formula; space group; case; theory; remark; highest phonon wavenumber at q = 0 (without LO–TO splitting) [cm^-1]
SrCaZnAs2; Cmc21; +1.6% biaxial strain in the (100) plane; DFT-HSE06; without LO-TO splitting; 247